DFT-PBE gives LiLaPbP2 (Pmmm) (-2.25% biaxial strain in the (001) plane) an average DOS within approximately ±0.2 eV of the Fermi level of 0.289 states/eV per atom and a half-trace of the in-plane stress tensor (compression negative) of -3.536 GPa.
DFT-r2SCAN gives NbMo (Cmmm) an average DOS within approximately ±0.2 eV of the Fermi level of 0.607 states/eV per atom, an average electron speed at the Fermi level of 7.802 10⁵ m/s and an energy relative to the P2/m phase of -13.82 meV per atom.
rev-vdW-DF2 predicts that TaSnS4 (P2/m) has an average DOS within approximately ±0.2 eV of the Fermi level of 0.401 states/eV per atom.
optB88-vdW gives Co3Fe (Pm-3m) an average DOS within approximately ±0.2 eV of the Fermi level of 1.082 states/eV per atom, a spin polarization P close to the Fermi level of -64.52 % and a highest spin moment of any atom of 2.610 Bohr magnetons.
DFT-PBE gives FeCoPtNi (Pmmm) (+2% (001) biaxial strain, out-of-plane dimension fixed) an average DOS within approximately ±0.2 eV of the Fermi level of 0.747 states/eV per atom, a spin polarization P close to the Fermi level of -55.61 %, a highest spin moment of any atom of 2.952 Bohr magnetons, a strain energy per atom of 13.82 meV per atom and a half-trace of the in-plane stress tensor (compression negative) of 8.322 GPa.
PW91 gives Ru3Co2Al5 (P2/m) (+0.5% [100] uniaxial strain) an average DOS within approximately ±0.2 eV of the Fermi level of 0.628 states/eV per atom.
rSCAN predicts that HfSe2 (P63/mmc) (remark: doubtful) has an average DOS within approximately ±0.2 eV of the Fermi level of 0.076 states/eV per atom.
AM05 gives PdH (Fm-3m) (+1.6% biaxial strain parallel to (001)) an average DOS within approximately ±0.2 eV of the Fermi level of 0.242 states/eV per atom and an average electron speed at the Fermi level of 7.546 10⁵ m/s.
rSCAN gives TlSe (P63/mmc) (+1% biaxial strain in the (0001) plane) an average DOS within approximately ±0.2 eV of the Fermi level of 0.515 states/eV per atom, an average electron speed at the Fermi level of 5.696 10⁵ m/s and a half-trace of the in-plane stress tensor (compression negative) of 0.344 GPa.
vdW-DF2 predicts that FeCo2 (R3m) (+1.5% biaxial strain in the (10-10) plane) has an average DOS within approximately ±0.2 eV of the Fermi level of 1.011 states/eV per atom, a spin polarization P close to the Fermi level of -47.17 % and a highest spin moment of any atom of 2.721 Bohr magnetons.
DFT-r2SCAN gives BaPt5 (P6/mmm) (-1.5% biaxial strain in the (0001) plane) an average DOS within approximately ±0.2 eV of the Fermi level of 0.567 states/eV per atom, a strain energy per atom of 6.766 meV per atom and a half-trace of the in-plane stress tensor (compression negative) of -3.638 GPa.
DFT (LDA) predicts that a sheet of SnCdSeTe has an average DOS within approximately ±0.2 eV of the Fermi level of 0.231 states/eV per atom.
DFT-r2SCAN predicts that Zr3Ag3Hg2 (Pmm2) (P = 8 GPa) has an average DOS within approximately ±0.2 eV of the Fermi level of 0.525 states/eV per atom.
DFT-PBE gives Sm (P63/mmc) an average DOS within approximately ±0.2 eV of the Fermi level of 7.021 states/eV per atom, an average electron speed at the Fermi level of 0.700 10⁵ m/s, a spin polarization P close to the Fermi level of 82.17 % and a highest spin moment of any atom of 5.708 Bohr magnetons. Experiment gives Sm (rhombohedral, R-3m) an ordered moment of 0.1 μB (for Sm).
PBE+D3(BJ) predicts that BiTaTe4 (P-6m2) has an average DOS within approximately ±0.2 eV of the Fermi level of 0.854 states/eV per atom.
WC gives LiMgGa2Ge2 (P3m1) an average DOS within approximately ±0.2 eV of the Fermi level of 0.291 states/eV per atom.